Simulation summary

compound & case & method & remark & result \\
\hline
bare TiN(100) surface & reaction RuCpEt(CO)2 → Ru(C5H5)(CO)2* + Et* (RuCpEt(CO)2 = dicarbonyl(cyclopentadienyl)(ethyl)ruthenium) at a full inhibitor layer of acetylacetone (enol) (bound by Hacac → C5H7O2* + ½ H2; 3.4 per nm²), 1.78 nm² periodic slab, gas held at 10 Pa & transition-state theory on r2SCAN+rVV10 & not checked against measurements; from a constrained structure, not a true saddle; its electronic state is in doubt; the final products' energy is unknown; with estimated vibrations & log10(net TOF / s⁻¹) at 150 °C, without competing reactions -52.1; log10(net TOF / s⁻¹) at 250 °C, without competing reactions -42.3; log10(net TOF / s⁻¹) at 350 °C, without competing reactions -35.5 \\
bare W(110) surface & reaction Hf(NMe2)4 → Hf(NMe2)3* + NMe2* (Hf(NMe2)4 = tetrakis(dimethylamido)hafnium) at a full inhibitor layer of tris(dimethylamino)(methyl)silane (bound by SiMe(NMe2)3 → SiC5H15N2* + C2H6N*; 1.3 per nm²), 1.48 nm² periodic slab, gas held at 10 Pa & transition-state theory on optB88-vdW//r2SCAN+rVV10 & not checked against measurements; the inhibitors move aside, over an unknown barrier; the product can fall back, so it assumes a further step that takes 1 s; with estimated vibrations & log10(net TOF / s⁻¹) at 150 °C, without competing reactions -33.0; log10(net TOF / s⁻¹) at 250 °C, without competing reactions -30.5; log10(net TOF / s⁻¹) at 350 °C, without competing reactions -28.7 \\
amorphous HfO$_{2}$ surface bearing 6.7 OH groups per nm² & reaction O-H* + HfCp(OMe)3 → O-Hf(OMe)3* + CpH (HfCp(OMe)3 = (cyclopentadienyl)trimethoxohafnium) at a full inhibitor layer of (dimethylamino)trimethylsilane (bound by SiMe3(NMe2) + H* → SiC3H9* + C2H7N; 2.5 per nm²), less one molecule per cell,, 1.19 nm² periodic slab, gas held at 10 Pa & transition-state theory on ωB97M-V//r2SCAN+rVV10 & not checked against measurements; one patch of a glass that a learned potential made; with estimated vibrations & Arrhenius activation energy at 250 °C, relative to the adsorbed state 0.99 eV; decadic logarithm of the rate coefficient in s⁻¹ for reaction out of the adsorbed state at 250 °C 2.5; lg(k$_{rev}$/s⁻¹), T = 250 °C -4.5; log10 of the reaction probability at 250 °C -4.1 \\
bare Ru(0001) surface & reaction Ru(tmm)(CO)3 → Ru(tmm)(CO)3* (between the inhibitors; Ru(tmm)(CO)3 = tricarbonyl(trimethylenemethane)ruthenium) at a full inhibitor layer of butyl(dimethylamino)dimethylsilane (bound by SiMe2(nBu)(NMe2) → SiC8H20N* + ½ H2; 1.9 per nm²), 1.57 nm² periodic slab, gas held at 10 Pa & transition-state theory on optB88-vdW//r2SCAN+rVV10 & not checked against measurements; from a constrained structure, not a true saddle; the inhibitors move aside, over an unknown barrier; the top may be a constrained point on the way into the layer; with estimated vibrations & decadic logarithm of the rate coefficient in s⁻¹ for reaction out of the adsorbed state at 250 °C 9.1 \\
amorphous SiO$_{2}$ dried to 1.4 free OH per nm², with strained Si atoms exposed & tricarbonyl(trimethylenemethane)ruthenium adsorbed on a full inhibitor layer of (dimethylamino)trimethylsilane (bound by SiMe3(NMe2) → SiC3H9* + C2H6N*; 0.7 per nm²), lateral cell area: 1.45 nm² & transition-state theory on rev-vdW-DF2//r2SCAN+rVV10 & not checked against measurements; one patch of a glass that a learned potential made; the slab has a lower form; with estimated vibrations & activation energy for molecular desorption from the Arrhenius equation at 250 °C 0.47 eV; log10 of the first-order rate constant for molecular desorption in s⁻¹ at 150 °C 11.9; log10 of the first-order rate constant for molecular desorption in s⁻¹ at 250 °C 13.0 \\
bare Cu(111) surface & reaction [C3H7O]* + Hf(NMe2)4 → NMe2* + [C3H7O]Hf(NMe2)3 (Hf(NMe2)4 = tetrakis(dimethylamido)hafnium) at a full inhibitor layer of isopropanol (bound by iPrOH → C3H7O* + ½ H2; 3.4 per nm²), 1.48 nm² periodic slab, gas held at 10 Pa & transition-state theory on optB88-vdW//r2SCAN+rVV10 & not checked against measurements; from a constrained structure, not a true saddle; with estimated vibrations & Arrhenius activation energy at 250 °C, relative to the adsorbed state 0.80 eV; decadic logarithm of the rate coefficient in s⁻¹ for reaction out of the adsorbed state at 250 °C 2.2; lg(k$_{rev}$/s⁻¹), T = 250 °C 3.6; log10 of the reaction probability at 250 °C -10.0 \\